Calculated properties

With HSE06 with spin–orbit coupling, we obtain for n-type conduction in BaSeO₃ (P2₁/m) a Seebeck coefficient at 900 K and a carrier concentration of 1e+18 cm⁻³ of -750 μV K⁻¹, a Seebeck coefficient at 900 K and a carrier concentration of 1e+19 cm⁻³ of -552 μV K⁻¹, a Seebeck coefficient at 900 K and a carrier concentration of 1e+20 cm⁻³ of -356 μV K⁻¹ and a Seebeck coefficient at 900 K and a carrier concentration of 1e+21 cm⁻³ of -170 μV K⁻¹.
Calculations on holes in θ-TaN (P6̄m2) with HSE06 with spin–orbit coupling yield a Seebeck coefficient at 900 K and a carrier concentration of 1e+18 cm⁻³ of 52 μV K⁻¹, a Seebeck coefficient at 900 K and a carrier concentration of 1e+19 cm⁻³ of 61 μV K⁻¹ and a Seebeck coefficient at 900 K and a carrier concentration of 1e+20 cm⁻³ of 94 μV K⁻¹.
With HSE, we obtain for n-type conduction in TmAgSi (P6̄2m) a Seebeck coefficient at 900 K and a carrier concentration of 1e+18 cm⁻³ of -12 μV K⁻¹, a Seebeck coefficient at 900 K and a carrier concentration of 1e+19 cm⁻³ of -13 μV K⁻¹, a Seebeck coefficient at 900 K and a carrier concentration of 1e+20 cm⁻³ of -18 μV K⁻¹ and a Seebeck coefficient at 900 K and a carrier concentration of 1e+21 cm⁻³ of -39 μV K⁻¹.
Calculations on holes in BaTa₆O₁₆ (Amm2) with r2SCAN with spin–orbit coupling yield a Seebeck coefficient at 900 K and a carrier concentration of 1e+18 cm⁻³ of 751 μV K⁻¹, a Seebeck coefficient at 900 K and a carrier concentration of 1e+19 cm⁻³ of 553 μV K⁻¹, a Seebeck coefficient at 900 K and a carrier concentration of 1e+20 cm⁻³ of 355 μV K⁻¹ and a Seebeck coefficient at 900 K and a carrier concentration of 1e+21 cm⁻³ of 168 μV K⁻¹.
With HSE06 with spin–orbit coupling, we obtain for n-type conduction in SrY₂S₄ (Pnma) a Seebeck coefficient at 900 K and a carrier concentration of 1e+18 cm⁻³ of -573 μV K⁻¹, a Seebeck coefficient at 900 K and a carrier concentration of 1e+19 cm⁻³ of -376 μV K⁻¹, a Seebeck coefficient at 900 K and a carrier concentration of 1e+20 cm⁻³ of -189 μV K⁻¹ and a Seebeck coefficient at 900 K and a carrier concentration of 1e+21 cm⁻³ of -66 μV K⁻¹.
With r2SCAN with spin–orbit coupling, we obtain for holes in YCuMgTe₃ (P2₁/m) (remark: The undoped crystal's own electrons and holes change the coefficient by 10 μV/K or more up to 10¹⁸ per cm³ at 600 K and up to 10¹⁹ at 900 K, and the second set's often at heavier doping and lower temperature too. Those values hang on the gap, and on giving electrons and holes the same relaxation time. r2SCAN usually makes a gap too narrow. HSE06 gives these bands a gap of 0.88 eV) a Seebeck coefficient at 900 K and a carrier concentration of 1e+18 cm⁻³ of 64 μV K⁻¹, a Seebeck coefficient at 900 K and a carrier concentration of 1e+19 cm⁻³ of 331 μV K⁻¹, a Seebeck coefficient at 900 K and a carrier concentration of 1e+20 cm⁻³ of 200 μV K⁻¹ and a Seebeck coefficient at 900 K and a carrier concentration of 1e+21 cm⁻³ of 47 μV K⁻¹.
Calculations on n-type conduction in laurionite-type Ba(OH)Cl with r2SCAN with spin–orbit coupling yield a Seebeck coefficient at 900 K and a carrier concentration of 1e+18 cm⁻³ of -578 μV K⁻¹, a Seebeck coefficient at 900 K and a carrier concentration of 1e+19 cm⁻³ of -381 μV K⁻¹, a Seebeck coefficient at 900 K and a carrier concentration of 1e+20 cm⁻³ of -198 μV K⁻¹ and a Seebeck coefficient at 900 K and a carrier concentration of 1e+21 cm⁻³ of -107 μV K⁻¹.
With r2SCAN with spin–orbit coupling, we obtain for holes in beta-PbO (Pbcm) a Seebeck coefficient at 900 K and a carrier concentration of 1e+18 cm⁻³ of 858 μV K⁻¹, a Seebeck coefficient at 900 K and a carrier concentration of 1e+19 cm⁻³ of 660 μV K⁻¹, a Seebeck coefficient at 900 K and a carrier concentration of 1e+20 cm⁻³ of 462 μV K⁻¹ and a Seebeck coefficient at 900 K and a carrier concentration of 1e+21 cm⁻³ of 264 μV K⁻¹.
With HSE06 with spin–orbit coupling, we obtain for holes in BaLaGaO₄ (P2₁2₁2₁) a Seebeck coefficient at 900 K and a carrier concentration of 1e+18 cm⁻³ of 815 μV K⁻¹, a Seebeck coefficient at 900 K and a carrier concentration of 1e+19 cm⁻³ of 617 μV K⁻¹, a Seebeck coefficient at 900 K and a carrier concentration of 1e+20 cm⁻³ of 419 μV K⁻¹ and a Seebeck coefficient at 900 K and a carrier concentration of 1e+21 cm⁻³ of 226 μV K⁻¹.
Calculations on n-type conduction in ordered CdSn₀.₅Ge₀.₅P₂ (I4̄) with r2SCAN with spin–orbit coupling yield a Seebeck coefficient at 900 K and a carrier concentration of 1e+18 cm⁻³ of -362 μV K⁻¹, a Seebeck coefficient at 900 K and a carrier concentration of 1e+19 cm⁻³ of -192 μV K⁻¹ and a Seebeck coefficient at 900 K and a carrier concentration of 1e+20 cm⁻³ of -140 μV K⁻¹.
With r2SCAN with spin–orbit coupling, we obtain for n-type conduction in Cu₂SiSeS₂ (Imm2) (remark: The undoped crystal's own electrons and holes change the coefficient by 10 μV/K or more up to 10¹⁸ per cm³ at 600 K and up to 10¹⁹ at 900 K, and the second set's often at heavier doping and lower temperature too. Those values hang on the gap, and on giving electrons and holes the same relaxation time. r2SCAN usually makes a gap too narrow. HSE06 gives these bands a gap of 1.26 eV) a Seebeck coefficient at 900 K and a carrier concentration of 1e+18 cm⁻³ of -205 μV K⁻¹, a Seebeck coefficient at 900 K and a carrier concentration of 1e+19 cm⁻³ of -303 μV K⁻¹, a Seebeck coefficient at 900 K and a carrier concentration of 1e+20 cm⁻³ of -249 μV K⁻¹ and a Seebeck coefficient at 900 K and a carrier concentration of 1e+21 cm⁻³ of -86 μV K⁻¹.
Calculations on holes in ordered Ba₀.₅Sr₀.₅Te (R3̄m) with HSE06 with spin–orbit coupling yield a Seebeck coefficient at 900 K and a carrier concentration of 1e+18 cm⁻³ of 620 μV K⁻¹, a Seebeck coefficient at 900 K and a carrier concentration of 1e+19 cm⁻³ of 422 μV K⁻¹, a Seebeck coefficient at 900 K and a carrier concentration of 1e+20 cm⁻³ of 232 μV K⁻¹ and a Seebeck coefficient at 900 K and a carrier concentration of 1e+21 cm⁻³ of 90 μV K⁻¹.
With r2SCAN with spin–orbit coupling, we obtain for n-type conduction in K₄BeAs₂ (R3̄m) a Seebeck coefficient at 900 K and a carrier concentration of 1e+18 cm⁻³ of -481 μV K⁻¹, a Seebeck coefficient at 900 K and a carrier concentration of 1e+19 cm⁻³ of -286 μV K⁻¹ and a Seebeck coefficient at 900 K and a carrier concentration of 1e+20 cm⁻³ of -118 μV K⁻¹.
Calculations on holes in KCuZrS₃ (Cmcm) with HSE06 with spin–orbit coupling yield a Seebeck coefficient at 900 K and a carrier concentration of 1e+18 cm⁻³ of 638 μV K⁻¹, a Seebeck coefficient at 900 K and a carrier concentration of 1e+19 cm⁻³ of 440 μV K⁻¹, a Seebeck coefficient at 900 K and a carrier concentration of 1e+20 cm⁻³ of 246 μV K⁻¹ and a Seebeck coefficient at 900 K and a carrier concentration of 1e+21 cm⁻³ of 91 μV K⁻¹.
With HSE06 with spin–orbit coupling, we obtain for holes in Sn(SO3)2 (P21/c) a Seebeck coefficient at 900 K and a carrier concentration of 1e+18 cm⁻³ of 738 μV K⁻¹, a Seebeck coefficient at 900 K and a carrier concentration of 1e+19 cm⁻³ of 540 μV K⁻¹, a Seebeck coefficient at 900 K and a carrier concentration of 1e+20 cm⁻³ of 343 μV K⁻¹ and a Seebeck coefficient at 900 K and a carrier concentration of 1e+21 cm⁻³ of 154 μV K⁻¹.
Calculations on n-type conduction in davidlloydite (Zn₃(AsO₄)₂·4H₂O) with r2SCAN with spin–orbit coupling yield a Seebeck coefficient at 900 K and a carrier concentration of 1e+18 cm⁻³ of -529 μV K⁻¹, a Seebeck coefficient at 900 K and a carrier concentration of 1e+19 cm⁻³ of -332 μV K⁻¹ and a Seebeck coefficient at 900 K and a carrier concentration of 1e+20 cm⁻³ of -152 μV K⁻¹.